Al5P4As (I-4), (100) surface, 13.2 Å film by revPBE (remark: doubtful: it includes the strain energy of another functional's geometry) → surface energy γ 1.38 J/m2
SnGeSi₂O₈ (No. 35) by PBEsol+D3 → Hill-averaged shear modulus GH 125.2 GPa, VRH Young's modulus 320.5 GPa, VRH Poisson's ratio 0.280